| Compound | Case | Functional | Remark | Result |
|---|---|---|---|---|
| H<sub>2</sub>SO<sub>4</sub>-assisted hydrolysis of the Si–N bond in the silicon nitride cluster model Si(OH)<sub>3</sub>-NHSiH<sub>3</sub> in aqueous solution | 3 further explicit waters, etchant at 1 mol/L, its parts already together, associative path | r2SCAN-D4/SMD//B3LYP-D4 | this method missed its lab check; the change with temperature is unreliable; ωB97M-V's Si-N barriers are far below those from measured etch rates | log10(k<sub>Eyring</sub>/s⁻¹) per bond at 80 °C with 1 mol/L pre-associated etchant 8.2; log10(k<sub>Eyring</sub>/s⁻¹) per bond at 160 °C with 1 mol/L pre-associated etchant 7.2 |
| gas-phase reaction Si(CH3)3(N(CH3)2) → Si(CH3)3(NCH3) + CH3 | - | ωB97M(2)//PBE0-D3(BJ) | - | enthalpy of reaction at 298 K 358.0 kJ/mol |